Calculated properties

Q: What does transition-state theory on ωB97M-V//r2SCAN+rVV10 give for the reaction H2O(g) + C2H5* → OH* + C2H6(g) (exchange with a surface group; the molecule's H atom bonds to the surface group's C atom, and the rest of the molecule stays on the surface) at a surface Ga atom on H-passivated GaN(0001), except at the reaction site (H on three top atoms in four, a neighbouring Ga bears H, 1.05 nm² cell) (remark: not checked against measurements)?
A: The decadic logarithm of the rate per available site in 1/s, from the gas phase over the barrier, at 1 Torr and 700 °C is 3.6, the decadic logarithm of the rate per available site in 1/s, from the gas phase over the barrier, at 1 Torr and 900 °C is 3.5, the decadic logarithm of the rate per available site in 1/s, from the gas phase over the barrier, at 1 Torr and 1100 °C is 3.4, the log10[k(700 °C)/s⁻¹], starting from the adsorbed state is 7.2, the log10[k(900 °C)/s⁻¹], starting from the adsorbed state is 8.1 and the log10[k(1100 °C)/s⁻¹], starting from the adsorbed state is 8.8.

Task: estimate the transition-state theory on rev-vdW-DF2//r2SCAN+rVV10 result for the ligand transfer F* + CF3COOH → CF3COO* + HF, which hands CF3COO to a top Si atom (originally bonded to 3 O and 1 F) on (101) surface of α-cristobalite SiO2 with 4.9 F/nm² (1.63 nm² cell) (remark: r2SCAN+rVV10 missed its lab check on barriers).
Answer: log10 of the rate in s⁻¹ at which a free site reacts over the barrier with the gas at 1 Torr, 150 °C -9.4, log10 of the rate in s⁻¹ at which a free site reacts over the barrier with the gas at 1 Torr, 250 °C -7.6, log10 of the rate in s⁻¹ at which a free site reacts over the barrier with the gas at 1 Torr, 350 °C -6.4, log10 of the kinetic constant in s⁻¹ for the adsorbed molecule passing over the barrier at 150 °C -1.5, log10 of the kinetic constant in s⁻¹ for the adsorbed molecule passing over the barrier at 250 °C 1.0 and log10 of the kinetic constant in s⁻¹ for the adsorbed molecule passing over the barrier at 350 °C 2.7

Task: estimate the transition-state theory on HSE06-D3(BJ)//r2SCAN+rVV10 with a ωB97M-V cluster correction result for the reaction Si3H8(g) → Si3H7* + H* (dissociative adsorption) at the two atoms of one dimer (bare Si and bare Si) on otherwise chlorine-covered, 2×1-reconstructed (001) surface of silicon (2.36 nm² cell) (remark: r2SCAN+rVV10 missed its lab check on barriers).
Answer: decadic logarithm of the rate of passage over the barrier (s⁻¹ per empty site) starting from gas at 1 Torr and 400 °C 3.2, decadic logarithm of the rate of passage over the barrier (s⁻¹ per empty site) starting from gas at 1 Torr and 600 °C 2.5, decadic logarithm of the rate of passage over the barrier (s⁻¹ per empty site) starting from gas at 1 Torr and 800 °C 2.2, decadic logarithm of the rate of passage over the barrier (s⁻¹ per empty site) starting from gas at 1 Torr and 1000 °C 2.0, base-10 log of the elementary-step rate constant, in s⁻¹, from the adsorbed initial state at 400 °C 9.6 and base-10 log of the elementary-step rate constant, in s⁻¹, from the adsorbed initial state at 600 °C 10.2

Task: estimate the transition-state theory on RPBE//r2SCAN+rVV10 result for the reaction CH3(g) + H* → CH4(g) (abstraction by a radical) at a surface N adatom on H-covered AlN(0001)-(2×2) surface with N adatoms (1.00 nm² cell) (remark: r2SCAN+rVV10 missed its lab check on barriers; a higher saddle may lie on the way; the barrier may be largely the molecule's release from another site).
Answer: decadic logarithm of the rate per available site in 1/s, from the gas phase over the barrier, at 1 Torr and 1100 °C 2.2, decadic logarithm of the rate per available site in 1/s, from the gas phase over the barrier, at 1 Torr and 1350 °C 2.6 and decadic logarithm of the rate per available site in 1/s, from the gas phase over the barrier, at 1 Torr and 1600 °C 2.9

Task: estimate the transition-state theory on ωB97M-V//r2SCAN+rVV10 result for the reaction H2O(g) + H* → OH* + H2(g) (exchange with a surface group; the molecule's H atom bonds to the surface group's H atom, and the rest of the molecule stays on the surface) at a surface In atom on H-precovered InN(0001) (H on three top atoms in four, 1.30 nm² cell) (remark: not checked against measurements).
Answer: decadic logarithm of the rate per available site in 1/s, from the gas phase over the barrier, at 1 Torr and 550 °C 4.8, decadic logarithm of the rate per available site in 1/s, from the gas phase over the barrier, at 1 Torr and 700 °C 4.5, log10[k(400 °C)/s⁻¹], starting from the adsorbed state 7.1, log10[k(550 °C)/s⁻¹], starting from the adsorbed state 8.2 and log10[k(700 °C)/s⁻¹], starting from the adsorbed state 8.9

Q: What does transition-state theory on rev-vdW-DF2//r2SCAN+rVV10 give for the etch step (*Ge)GeCl3 + HF(g) → *GeH + GeCl3F(g) (HF breaking the last Ge-Ge back bond) on (111)-oriented germanium in which every top surface atom carries one H atom (1.25 nm² cell) (remark: r2SCAN+rVV10 missed its lab check on barriers)?
A: The log base 10 of the number of barrier crossings per second per open site from the gas at 25 °C and 1 Torr is -27.8, the log base 10 of the number of barrier crossings per second per open site from the gas at 250 °C and 1 Torr is -14.8, the log base 10 of the number of barrier crossings per second per open site from the gas at 600 °C and 1 Torr is -7.7, the log base 10 of the per-second reaction rate constant of the adsorbed species at 25 °C is -22.4 and the log base 10 of the per-second reaction rate constant of the adsorbed species at 250 °C is -7.8.